(11-29) Ti surface in P6_3/mmc, unreconstructed (0001) vicinal / LDA on rescaled PBEsol geometries (remark: not checked against measurements) / surface energy 2.37 J/m²; vs experimental value: Ti (Im-3m): mean surface energy = 1.69 J/m² (solid at melting point)
zinc-blende InP in F-43m, C on P's site next to Se on P's site, charge 0, atom: In with 1 C at 2.20 Å, 2 P at 2.58 Å and 1 Se at 2.80 Å, 2.2 Å from the defect / PBEsol ΔSCF on r2SCAN geometries (remark: such values missed their lab check, which had only other elements; one k-point can split like atoms by about 0.3 eV) / core-level In 3d binding-energy shift (relative to the perfect crystal) 0.03 eV
Zn2SnO4 (P4122) with Ce on 25% of the Sn sites (3.1×10²¹ cm⁻³), periodic array of neutral dopants, at the undoped r2SCAN lattice, no spin-orbit coupling / HSE06 on r2SCAN geometries (remark: not checked against measurements) / mean energy of the Ce f level in the conduction band (above the valence band edge) 4.37 eV / bottom of the Ce f level in the conduction band (above the valence band edge) 4.09 eV / top of the Ce f level in the conduction band (above the valence band edge) 4.66 eV / filling of the Ce f level in the conduction band 0.0 % / share on Ce of the Ce f level in the conduction band 95 %
cubic diamond (C), complex formed by the vacancy and an O substitutional (V_C–O_C), net magnetization 2 μB (q = 0), 3 μB (q = -1) / r2SCAN meta-GGA (remark: the spin is unsure) / mass-weighted displacement ΔQ between the charge states (0/-1) 1.55 amu^½ Å / largest displacement of an atom between the charge states (0/-1) 0.29 Å
gas-phase ligand exchange Ti(CH3)2Cp2 + SiH3N(CH3)2 → Ti(N(CH3)2)(CH3)Cp2 + SiH3CH3 / PW6B95-D3(BJ)//ωB97X-D3(BJ) (remark: not checked against measurements) / reaction enthalpy at 298 K -33.8 kJ/mol
lone Al adatom on an Au-doped Al(111) surface (1/4 of top-layer sites substituted) / RPBE (remark: not checked against measurements; the added element's arrangement is assumed) / hopping diffusion barrier in the easiest direction 0.185 eV / barrier for exchange with a surface atom 0.133 eV
shorted FeCAP made of (001)-oriented Pca21 HfO2 and Mo(110) electrodes, 8 cation planes thick, bcc Mo strained to fit the film, abrupt single-domain model, polarization counted from cubic fluorite, with 1/2 O added and 1/2 H added for each outermost cation at its top interface, polarized toward the top interface, at the interface that the polarization points away from / r2SCAN+rVV10 (remark: not checked against measurements) / areal density of contacts from the film's O to the electrode's Mo 19.1 per nm² / shortest length of contacts from the film's O to the electrode's Mo 2.07 Å / mean length of contacts from the film's O to the electrode's Mo 2.19 Å / areal density of contacts from the film's Hf to the electrode's Mo 28.0 per nm² / shortest length of contacts from the film's Hf to the electrode's Mo 2.93 Å / mean length of contacts from the film's Hf to the electrode's Mo 3.42 Å
α-Ge, complex formed by a C substitutional and a C substitutional (C_Ge–C_Ge), μ_tot(q = -2) = 0 μB, μ_tot(q = -3) = 1 μB, q = -2 in a metastable atomic configuration / HSE06 hybrid DFT (remark: the pair isn't bound at some charges; other motions may carry the capture; such barriers missed their lab check, and real ones can be far lower) / Marcus capture barrier (hole capture at charge -3) 0.49 eV
splitting of adsorbed SiBr4 into adsorbed SiBr3 and one bromine adatom on Si-terminated Mo3Si(110) with silicon predeposited at an areal density of 11.8 atoms/nm², slab area 1.35 × 10⁻¹⁴ cm² per cell / RPBE//rev-vdW-DF2 (remark: the saddle is mainly another motion than the bond's breaking; the reactant is unbound in this method, so this means little) / activation barrier from the adsorbed reactant 0.47 eV
monoclinic HfO2 in P21/c, Ca on Hf's site next to a vacancy of O, on the O site with 3 Hf neighbours at a mean 2.08 Å, net spin 0 μB at charge +2 and 1 μB at charge +1, in a metastable form at charge +2 / HSE06 hybrid DFT (remark: may be a broken-symmetry spin state; one charge is never the lowest (negative U); such energies were too low in their lab check) / vertical emission energy if radiative (electron capture at charge +2) 4.19 eV
zincblende GaAs in F-43m, Ta at the Ga position (Ta_Ga), charge +1, spin 1/2, about D2d symmetry, nucleus: As with 4 Ga at 2.44 to 2.46 Å, 6.2 Å from the atom with the most spin, mean of 8 alike / DD-PBE0 on HSE06 geometries (remark: the isotropic part lacks core polarization) / isotropic ⁷⁵As hyperfine coupling a 7.13 MHz / axial ⁷⁵As hyperfine coupling b (A∥ = a + 2b) 0.84 MHz
surface reaction H2O* → OH* + H* on the (0001) face of ruthenium at an initial methylcyclopentadienyl (MeCp) coverage of 1.9 nm⁻², slab area 1.59 × 10⁻¹⁴ cm² per cell / RPBE//rev-vdW-DF2 (remark: any barrier to entering the layer is left out) / energy of the transition state relative to the gas-phase reactant 0.70 eV
aqueous cleavage of the Sn-O bond of Sn(OH)3-OSn(OH)2CH3 (a cluster model of a tin-oxo resist) by H2O2 (keeping its O-O bond), extra explicit waters: 3, etchant: 1 M, path: new group binds to the metal first / ωB97M-V/C-PCM//B3LYP-D4 (remark: this method missed its lab check; in ωB97M-V/SMD it lies below a neighboring minimum, so is no barrier from that side; includes the metal's uptake of water; the metal may hold too few waters; forms with a further bridge, which can be much lower, were left out) / Gibbs energy of the second transition state relative to the separated reactants (H transfer, 25 °C) -56.1 kJ/mol
gaseous HfCl4(OMe2), name: tetrachloro(dimethyl ether)hafnium / G0W0@ωB97X-D3(BJ)//ωB97X-D3(BJ) (remark: not checked against measurements) / binding energy of occupied level 1 (counted from the highest, with levels of like energy grouped) 11.2 eV / binding energy of occupied level 2 (counted from the highest, with levels of like energy grouped) 11.7 eV / binding energy of occupied level 3 (counted from the highest, with levels of like energy grouped) 11.8 eV / binding energy of occupied level 4 (counted from the highest, with levels of like energy grouped) 12.2 eV / binding energy of occupied level 5 (counted from the highest, with levels of like energy grouped) 12.3 eV / binding energy of occupied level 6 (counted from the highest, with levels of like energy grouped) 12.5 eV
(101) face of α-cristobalite (SiO2) bearing 4.9 single silanols (≡Si–OH) per square nanometre, reaction O-H* + Al(OiPr)3 → O-Al(OiPr)2* + iPrOH (first ligand exchange), simulation box cross-sectional area: 1.63 nm2 / r2SCAN+rVV10 / zero-point correction to the activation barrier (from the adsorbed state) -0.14 eV / zero-point correction to the transition-state energy (relative to the separated reactants) -0.11 eV / zero-point correction to the adsorption energy before reaction 0.03 eV / zero-point correction to the reaction energy (from the separated reactants to the separated products) 0.01 eV
In-Ga-Zn oxide (amorphous, 2:1:3 metal atomic ratio), O atom (bonded to 2 In and 2 Zn; 2.96 Å from the defect) at an O vacancy holding one H (charge -1; as H on metal; the missing O was bonded to 1 In, 1 Ga and 1 Zn; nearest metals Zn at 1.7 Å, Ga at 1.7 Å, In at 2.3 Å, In at 2.8 Å and Zn at 3.2 Å) / LAK on r2SCAN geometries (remark: such values missed their lab check; a learned potential made the glass; it may ionize in a larger cell; metals trap two of the electrons, and in HSE06 such forms are almost never as stable as charge +1) / quadrupole coupling C_Q of ¹⁷O -3.02 MHz
amorphous In-Zn oxide (In:Zn = 1:1), O atom (bonded to 3 In; to 3 In and 1 Zn without the defect; 2.98 Å from the defect) at an O vacancy with one H 2.2 Å away (charge -1; as H on metal; the missing O was bonded to 2 In and 1 Zn; the metals nearest to the vacant site are In at 1.6 Å, In at 1.8 Å, Zn at 2.3 Å, In at 3.2 Å and In at 3.3 Å) / LAK on r2SCAN geometries (remark: such values missed their lab check; a learned potential made the glass; the structure isn't a minimum in HSE06; it may ionize in a larger cell; metals trap two of the electrons, and in HSE06 such forms are almost never as stable as charge +1) / quadrupole coupling C_Q of ¹⁷O 4.29 MHz
gaseous MoO2(NMe2)2, name: bis(dimethylamido)dioxomolybdenum / G0W0@ωB97X-D3(BJ)//ωB97X-D3(BJ) (remark: not checked against measurements) / binding energy of occupied level 19 (counted from the highest, with levels of like energy grouped) 26.9 eV / binding energy of occupied level 20 (counted from the highest, with levels of like energy grouped) 27.3 eV / binding energy of occupied level 21 (counted from the highest, with levels of like energy grouped) 27.7 eV / binding energy of occupied level 22 (counted from the highest, with levels of like energy grouped) 27.8 eV
hydrogen interstitial in a-In2O3, averaged over sites / r2SCAN + transition-state theory (remark: a learned potential made the glass; not checked against measurements; leaves out hops that are too fast for the theory, which lowers the mean) / log10 of the lowest-barrier hop's rate per second (charge +1, the proton moves to another O, at 400 °C) 9.4
TiN in Fm-3m, cleavage along a (100) plane doped with Al at Ti sites, 1 Al per 4 primitive 2D cells (2.79 nm⁻²), neutral cell, 2.12 Å interlayer gap at the cut, mixed Ti/N termination on both sides, unseparated crystal containing Al / r2SCAN meta-GGA / Bader charge of Al 2.47 e / shortest Al-N distance 2.042 Å / expansion normal to the sheet -0.01 Å
InGaZnO4 in P2/m, complex formed by a vacancy on the In sublattice and a Ga antisite on the Zn site (V_In–Ga_Zn), cation-ordered structure, In site coordinated by 6 O, average distance 2.19 Å, total magnetic moment 1 μB for q = +1 and 2 μB for q = 0, metastable configuration for q = +1 / HISS (remark: may be a broken-symmetry spin state; one charge is never the lowest (negative U); the same atoms are lower as another defect) / mass-weighted displacement ΔQ between the charge states (+1/0) 3.58 amu^½ Å / largest displacement of an atom between the charge states (+1/0) 0.23 Å
amorphous In-Ga-Zn oxide (In:Ga:Zn = 2:1:1), O atom (bonded to 2 In, 1 Ga and 1 Zn; 2.60 Å from the defect) at an O vacancy holding one H (charge +1; as H on metal; the missing O was bonded to 1 In and 2 Ga; nearest metals Ga at 1.7 Å, Ga at 2.2 Å, In at 2.3 Å, In at 3.0 Å and Zn at 3.4 Å) / r2SCAN meta-GGA (remark: not checked against measurements; a learned potential made the glass; without the cell's charged background, about 0.2 eV higher per unit of positive charge; with the core hole its sign may differ) / initial-state O 1s binding-energy shift (relative to its element's mean in the defect-free film) -0.20 eV / initial-state O 1s binding-energy shift (relative to the same atom without the defect) -0.03 eV
rhombohedral YOF, C interstitial (C_i) / DD-RSH-CAM (remark: a lower state may be missing; the host's gap may be too wide; this method missed its lab check) / transition level above valence band (-1/-2) 5.70 eV / transition level below conduction band (-1/-2) 2.82 eV
amorphous In-Ga oxide (In:Ga = 3:1), In atom (bonded to 5 O; 3.56 Å from the defect) at interstitial H (charge +1; as a hydroxyl; nearest metals In at 2.4 Å, In at 2.6 Å, In at 2.6 Å, In at 2.8 Å and In at 2.9 Å) / r2SCAN meta-GGA (remark: not checked against measurements; a learned potential made the glass; without the cell's charged background, about 0.2 eV higher per unit of positive charge; with the core hole its sign may differ) / initial-state In 1s binding-energy shift (relative to its element's mean in the defect-free film) 0.27 eV / initial-state In 1s binding-energy shift (relative to the same atom without the defect) 0.10 eV
In-Zn-O in the amorphous phase (In:Zn at. ratio 5:1), O atom (bonded to 4 In; 2.74 Å from the defect) at interstitial H (charge -1; as H on metal; nearest metals Zn at 1.7 Å, In at 2.2 Å, In at 2.4 Å, Zn at 3.1 Å and In at 3.1 Å) / HSE06 on r2SCAN geometries (remark: such values missed their lab check; a learned potential made the glass; usually not the lowest form at this charge; includes a lasting rearrangement of the glass) / quadrupole coupling C_Q of ¹⁷O -2.39 MHz
amorphous TiO2, reaction Ti-O + CH3OH → Ti-OCH3 + H-O of one molecule with one Ti-O bond, at one 1.95 Å bond picked as typical, with the attacked Ti bonded to 6 O, and the leaving O to 3 Ti at angles of 107° and 135° to the bond, in the product / r2SCAN+rVV10 (remark: a learned potential made the glass; other bonds change too; the attacked bond doesn't fully break) / distance from the attacked Ti to the leaving O 2.28 Å / distance from the attacked Ti to the molecule's O 2.00 Å / distance from the molecule's O to the transferred H 2.95 Å / distance from the leaving O to the transferred H 1.01 Å
In-Ga-O in the amorphous phase (In:Ga at. ratio 1:2), O atom (neighbours Ga at 1.86 Å (which has 4 O), Ga at 1.87 Å (4 O), In at 2.10 Å (4 O)), quenched structure 7, no defects / LAK ΔSCF on r2SCAN geometries (remark: not checked against measurements; a learned potential made the glass) / core-level O 1s binding-energy shift (relative to its element's mean in the defect-free film) 0.06 eV
interstitial oxygen near the interface between Al2O3 and Ge(001), 1.5 Å into the Ge from interface 2, the lower (001) face of Ge against Al2O3, bonded to 2 Ge at charge 0, bonded to 1 Al + 2 Ge at charge -2, Fermi level at the VBM of Ge, against O2 molecules / r2SCAN meta-GGA (remark: one site in one model; not checked against measurements) / formation energy (charge -2) -1.19 eV
Al2O3 on In0.5Ga0.5As(110), Al atom (bonded to 1 F at 1.74 Å and 4 O at 1.82 to 1.89 Å; bonded to the added F; 2.4 Å into the amorphous Al2O3 from the interface) at an As dangling bond (backed by two Ga and one In) with added F (charge 0; 0.3 Å into the amorphous Al2O3 from the interface) in a stack / PBEsol ΔSCF on HSE06 geometries (remark: atoms' shifts narrowly missed their lab check; one small model of the interface; the alloy is an ordered stand-in; the passivant doesn't stay bonded at the defect; the defect has rebonded away from its first site; the frozen core made Al's shifts 12% off in test molecules) / core-level Al 2p binding-energy shift (relative to the same atom without the defect) -0.40 eV / initial-state part of the Al 2p shift (relative to the same atom without the defect) -0.76 eV / final-state (screening) part of the Al 2p shift (relative to the same atom without the defect) 0.36 eV
the reaction N2H4* → NH2NH* + H* on Mo(110) precovered with 5.3 Cl per nm², 1.12 nm² cell / r2SCAN+rVV10//rev-vdW-DF2 (remark: the same calculation in rev-vdW-DF2 missed its lab check on clean surfaces' barriers; the layer rearranges into a higher form than its reference, and a lower one may exist) / activation barrier from the adsorbed reactant 0.74 eV / reverse activation barrier from the separately adsorbed products 1.66 eV / energy of the transition state less that on the clean surface, both relative to the gas 0.43 eV
bare iridium (111) substrate, band of the Ir-F stretch of F bonded to Ir and Mo (2 modes per cell) at the reacting site after the step MoF6 → MoF5* + F*, computational cell 1.0 nm² in area / DFT (PBEsol) (remark: not checked against measurements; the product may have lower forms) / infrared intensity (per cell, field normal to the surface) 7.0 km/mol
A-La2O3, Mn at the La position (Mn_La), q = +2, S = 1, approx. C3v / DD-PBE0 on HSE06 geometries / net spin on all the La atoms 0.01 electrons / net spin on all the Mn atoms 1.81 electrons / net spin on all the O atoms 0.17 electrons